With PET-MAD-S 1.6 (machine-learned potential), we obtain for Ba4Si3Ge9 (space group Cm) a Θ_D (elastic) of 200.8 K.
With rMGGAC, we obtain for a (010) film of TlF (about 9 Å thick, with Cs for the outermost Tl) a calculated min. direct gap of 3.863 eV.
Calculations on the (311) surface plane of Ir3Cr (space group Pm-3m) (3.4 Å thick layer) with GGA-PBEsol yield a magnetization M of 0.47 Bohr magnetons per atom.
With GGA-PBEsol, we obtain for the (100) surface plane of FrAsSe3 (space group P2_1) (19.8 Å thick layer) a conduction band minimum below the vacuum level of 3.02 eV.
With HSE06, we obtain for a neutral As vacancy (site 3 of 6) in Ga5BAs6 (space group Cm) (72-atom cell, from the pure elements) (remark: doubtful: it includes the strain energy of another functional's geometry) an E_form of 3.41 eV.
Calculations on a neutral native C interstitial (C_{i}) in CrMo3Ta2C6 (space group P3m1) (48-atom simulation cell) with GGA-PBEsol yield an average DOS within approximately ±0.4 eV of the Fermi level of 0.350 states/eV per atom.
With r²SCAN, we obtain for the (11-20) surface plane of Ga3InN2As2 (space group R3m) (7.2 Å thick layer) (remark: doubtful: the cell isn't fully relaxed) a conduction band minimum below the vacuum level of 4.36 eV.
With HSE06, we obtain for Zr-site Bi (Bi_{Zr}) in ZrMgF6 (space group Fm-3m) (on 1 of 4 sublattice sites) a substitution energy of 10.10 eV.
Calculations on Np (space group P4/nmm) with r²SCAN yield an average DOS within approximately ±0.4 eV of the Fermi level of 2.269 states/eV per atom.
With rVV10, we obtain for VMo3S5Se3 (space group Pm) an average DOS within approximately ±0.4 eV of the Fermi level of 0.375 states/eV per atom.
Calculations on VMoRu6 (space group Amm2) with GGA-PBEsol yield an average DOS within approximately ±0.4 eV of the Fermi level of 1.119 states/eV per atom and an enthalpy of mixing ΔH_mix from the P63/mmc end members VRu3 and MoRu3 of 10.64 meV atom⁻¹.
With r2SCAN+rVV10, we obtain for InHg2CuS4 (space group Pmn2_1) a calculated electronic gap between occupied and empty levels of 0.000 eV.
Calculations on a neutral O interstitial in La2Pd3AuAs4 (space group P-4m2) (30-atom cell, from the pure elements) with optPBE-vdW (remark: doubtful: it includes the strain energy of another functional's geometry) yield an E_form of -1.96 eV.
With r²SCAN, we obtain for a neutral Mn-on-Hf antisite (20-fold site) in Hf3Cr2Mn7 (space group C2/m) (36-atom cell) (remark: doubtful: the cell may not be fully relaxed) a total spin magnetic moment of the cell of 44.16 Bohr magnetons and a highest spin moment of any atom of 4.162 Bohr magnetons.
With GGA-PBEsol, we obtain for the (001) surface plane of RuTi2 (space group Cmcm) (11.0 Å thick layer) a calculated electronic band gap of 0.00 eV.
With GGA-PBEsol, we obtain for neutral Tl on the Te site (Tl_{Te}) (next to 3 Ti) in TiCuTlTe3 (space group P-1) (36-atom simulation cell, with respect to the elemental phases) an E_form of 1.73 eV.
With rSCAN, we obtain for W4NbTa3 (space group Pmmm) an average DOS within approximately ±0.4 eV of the Fermi level of 0.735 states/eV per atom.
With GGA-PBEsol, we obtain for a thin film exposing the (110) face of GaScMg (around 9 angstroms thick, outermost scandium swapped out for yttrium) a mean NN distance of 2.745 Å, a height difference Δz between the highest and lowest atoms of 7.191 Å and a distance from a substituted site to the nearest host atom in the film of 2.842 Å.
With vdW-DF3-opt2, we obtain for neutral Na on the Ag site (Na_{Ag}) in Ag3NaK2C6N6 (space group P-31m) (36-atom simulation cell) a calculated widest band gap in the vicinity of the Fermi level of 2.598 eV and a calculated electronic gap between occupied and empty levels of 2.598 eV.
With r²SCAN, we obtain for a thin film exposing the (11-20) face of PtCo3Rh (around 8 angstroms thick, outermost rhodium swapped out for iridium) a magnetization M of 1.41 Bohr magnetons per atom.
With LDA, we obtain for GaIn4ScN6 (space group P3) a calculated widest band gap in the vicinity of the Fermi level of 0.878 eV and a calculated electronic gap between occupied and empty levels of 0.878 eV.
Calculations on S substituting for Se (6-fold site) in a sheet of Bi2Se2Te (1 in 14) with LDA (remark: doubtful) yield an ionization energy of 5.68 eV.
Calculations on the (110) surface of PtAg3Zn4 (space group P4/mmm) (10.2 Å film) with HSE06 (remark: doubtful: it includes the strain energy of another functional's geometry) yield a γ_surf of 1.08 J/m^2.
With r²SCAN, we obtain for Co4YBaP4 (space group P4/mmm) a heat of formation of -0.92 eV/atom.